First-principles data

Calculations on NiS6Ti3 (R-3) with GFN1-xTB (tight binding) (remark: doubtful: it relaxed to a cell whose proportions differ from the given one's by over 8%) yield a density of states within about 0.2 eV of the Fermi level of 2.055 states/eV per atom.